First-principles data

PBE run on CsAlSeTe (space group Fmmm), +3% uniaxial strain along [010] finished: V/N = 36 Å³/atom
optB88-vdW run on CuYOS (space group R3m) (remark: doubtful) finished: directionally averaged hole effective mass (harmonic mean) = 0.366 m₀
PBE run on Ni4Ti3Al (space group Im-3m) finished: average DOS within approximately ±0.2 eV of the Fermi level = 1.196 states/eV per atom
PBEsol run on Ag6AlSb (space group Pmm2) finished: V/N = 17 Å³/atom
PBEsol run on macedonite (lead titanium oxide), biaxially strained by +2.4% in the (001) plane finished: energy relative to the unstrained structure = 8.126 meV atom⁻¹
PBEsol run on AlGe2TaO6 (space group P4/mmm) finished: volumetric mass density = 6.530 g/cm3, nearest-neighbor distance averaged over all atoms = 2.011 Å, a = 3.861 Å, c lattice constant = 7.661 Å, mean bond length between the Al site and its 6 nearest neighbours = 1.902 Å
PBE run on ordered Mo0.5W0.5O3 (space group P4mm), under biaxial strain of -2.4% in the (001) plane, other dimensions fixed finished: half-trace of the in-plane stress tensor (compression negative) = -11.76 GPa
LAK run on AuInSn3 (space group Cc), -1.5% uniaxial strain along [001], other dimensions held finished: average DOS within approximately ±0.2 eV of the Fermi level = 0.353 states/eV per atom